First-principles data

formula  space group  case  theory  remark  result
Ti2AlN  P63/mmc  interstitial H, most stable site with zero-point energy, H next to 3 Ti, 3 Al and 1 N, H taken from H2 gas  DFT (r2SCAN)  not checked against measurements  solution energy (with zero-point energy) 0.09 eV
RuAl  Pm-3m, no. 221  F interstitial defect, ground-state configuration, F adjacent to 2 Al and 2 Ru, F2 gas as the F reservoir  DFT (r2SCAN)  not checked against measurements  solution energy (without zero-point energy) 0.88 eV; solution energy (with zero-point energy) 0.91 eV